Calculated properties

Task: estimate the r2SCAN result for WSi (P4/nmm).
Answer: W d-band centre (occupied states only) -3.06 eV